First-principles data

We ran SevenNet-l3i5 (machine-learned potential) on a (0 1 0)-oriented surface of NiPdTe4 in No. 12 (d_slab = 4.0 Å) and found that its surface energy is 0.26 J m-2.

We ran r²SCAN+D3(BJ) on a bismuth-on-tellurium substitution (site 2 of 2) in ordered ZrS0.5SeTe0.5 in No. 156 (1 out of 8) and found that its density of electronic states g(E) within roughly 0.4 eV on either side of the Fermi level is 0.361 states/eV per atom.

When ordered In0.5Al1.5O3 in No. 146 is calculated with PW91, the volume per atom is 9.7 Å^3/atom.

When a (1 1 0)-oriented surface of zinc-blende aluminum monophosphide (d_slab = 5.8 Å) is calculated with SCAN, the E_vac − E_VBM is 5.78 eV.

When In substituting for Si (site 1 of 2) in TaNbSi2C4 in P3m1 (1 in 8) is calculated with DFT (PBEsol), the energy of substitution is 1.88 eV.

When a neutral barium vacancy (10-fold site) in Ba3GeO5 in No. 140 (36-atom simulation cell, with respect to the elemental phases) is calculated with DFT (r2SCAN) (remark: doubtful: it includes the strain energy of another functional's geometry), the E_form is 8.08 eV.

When a (11-20)-oriented surface of GeSiCSn in No. 160 (d_slab = 7.5 Å) is calculated with SevenNet-l3i5 (machine-learned potential), the surface energy is 0.90 J m-2.

When a (0 1 0)-oriented surface of ordered Ge0.5Sn0.5O2 in No. 65 (d_slab = 6.6 Å) is calculated with HSE06@PBE, the electron affinity is 6.07 eV.

When a (0 0 1)-oriented surface of scheelite hafnium germanate (d_slab = 7.9 Å) is calculated with MACE-MPA-0 (machine-learned potential), the surface energy is 0.89 J m-2.

When Ni2CaSi2 in No. 139 is calculated with DFT (PBE), the density of electronic states g(E) within roughly 0.4 eV on either side of the Fermi level is 0.604 states/eV per atom.

We ran DFT (PBE) on the (010) surface of TiCrO4 in Cmmm (6.5 Å film) and found that its surface energy is 0.36 J m-2.

We ran DFT (PBEsol) on ordered Hf0.5Ti0.5Si2 in No. 13 and found that its unit-cell parameter a is 6.029 Å, its unit-cell parameter b is 4.888 Å, its unit-cell parameter c is 6.032 Å, its ρ_calc is 6.332 g/cm^3, its mean NN distance is 2.547 Å and its conventional unit cell angle β is 92.13 deg.